First-principles data

Compound; Space group; Case; Theory; Remark; Result
Mo1 Nb3 Ru2; Cmmm; -; LDA; -; electronic DOS in a window of about ±0.2 eV centered on the Fermi energy 0.795 states/eV per atom
(001)-oriented Pd4 Si2 Sr1 surface; P42/mnm; 7.5 Å thick film; HSE12s; -; calculated band gap E_g 0.00 eV
SrAg2GaSi; I4mm; -; r2SCAN; without LO-TO splitting; highest-frequency Γ mode without LO–TO splitting 293 cm-1
In6AlAs2Sb5; Cm; neutral In vacancy (site 4 of 6), 42-atom cell; rev-vdW-DF2; doubtful: the moment doesn't fit the electron count, so bands are partly filled on this k-mesh; "net spin magnetic moment per cell 0.591 μB; maximum local spin moment 0.100 μB"